DFT results

Crystal  Case  Method  Shortest Ba-O distance, centre to ligand [Å]  Maximum centre–ligand Ba–O bond distance [Å]  Intrinsic atomic orbital partial charge on the central barium [e]  QTAIM charge on the central Ba [e]
gaseous Ba(tfac)2  tfac: trifluoroacetylacetonato  PBE0-D3(BJ)  2.535  2.554  1.89  1.73